Simulation summary

formula, space group, system, method, remark, result
ScMg2CaSrLiN4, "P21/m, #11", "gap: HSE06, wavelength: 589, thickness: 500", "r²SCAN with independent particles and HSE06's gap, at 589 nm", -, sub-direct-gap refractive index n(589 nm) 2.33; double refraction at 589 nm (if that is longer than the direct-gap wavelength) 0.104
gadolinium pyrosilicate, "P41212, #92", (101)-oriented surface, r2SCAN meta-GGA, perhaps lowered by a distortion, surface energy 1.16 J/m^2
Zr11ScN16, "Pm, #6", -, r2SCAN meta-GGA, -, shear modulus μ 93 GPa; E-modulus 242 GPa
Ba3Ge4, "P-4m2, #115", -, r²SCAN+rVV10, -, shear modulus μ 18 GPa; E-modulus 45 GPa
Cs2GeCl4, "C2/m, #12", (201)-oriented surface, r²SCAN+rVV10, -, surface energy 0.19 J/m^2
Zn3Pt2Ni2Ge, "P4/mmm, #123", "(104)-oriented surface, slab: large", RPBE, -, DFT-RPBE adsorption energy E_ads of H -0.19 eV; DFT-RPBE adsorption energy E_ads of S -1.03 eV; DFT-RPBE ΔΔE_ads(H − S) 0.84 eV
HfMnBeO4, "Pnma, #62", -, r²SCAN+U, -, volume per atom 11.2 Å^3/atom
Sr2P2S6, "P21/c, #14", -, r²SCAN+rVV10, -, bulk modulus K 36 GPa
WVNaRb4O4F8, "P21/m, #11", -, r²SCAN+rVV10, -, enthalpy of formation -2.95 eV per atom
yttrium oxyselenide, "P-3m1, #164", -, r2SCAN meta-GGA, -, shear modulus μ 68 GPa; E-modulus 170 GPa
Be3ZnKAsTe3, "P3m1, #156", -, r2SCAN meta-GGA, -, shear modulus μ 31 GPa; E-modulus 76 GPa
SbTe5, "C2, #5", -, r²SCAN+D4, -, ρ 5.99 g/cc; E_hull (compound itself excluded from the hull) 31 meV/atom
ordered Mg0.5Zn0.5O, "Pmmn, #59", -, a fit to the RPA's screening (on r²SCAN's bands), -, range-separation parameter μ 1.48 Å⁻¹
MnNbSi, "P-62m, #189", (11-21)-oriented surface, RPBE, "on the MnSi side of (11−21), nearest to Mn", RPBE activation energy for N2 dissociation from the gas phase 0.17 eV
HgBa2Se2, "Cmcm, #63", -, r2SCAN meta-GGA, -, enthalpy of formation -1.81 eV per atom
Al2MoWLiB2, "Cmcm, #63", -, r2SCAN meta-GGA, -, enthalpy of formation -0.33 eV per atom
Ti23RhO48, "Cm, #8", -, r²SCAN+U, the magnetic order is undecided, largest atomic magnetic moment 0.50 Bohr magnetons; J_s 0.01 T; min(E_non-FM) − E_FM 0.0 meV per magnetic atom
YNiSn3, Cmmm, "(111) surface, no spin", r2SCAN meta-GGA, -, work function φ 4.01 eV
PaTe3, P21/m, -, optB86b-vdW, -, magnetic moment per atom 0.00 μB/atom
Al2MgSe4, "R-3m, #166", -, HSE06+D3, -, volume per atom 22.9 Å^3/atom
Ga2Ni2Ge, "P63/mmc, #194", "(20-25)-oriented surface, ISPIN = 1", r2SCAN meta-GGA, -, surface energy 1.12 J/m^2
ordered In0.5Ga0.5Sb, "Pmc21, #26", (130)-oriented surface, r²SCAN+rVV10, -, surface energy 0.53 J/m^2
CoTcThSi2, "Cccm, #66", (100)-oriented surface, r2SCAN meta-GGA, -, surface energy 1.67 J/m^2
Sc6WN8, R3m, -, r2SCAN meta-GGA, -, volume per atom 11.8 Å^3/atom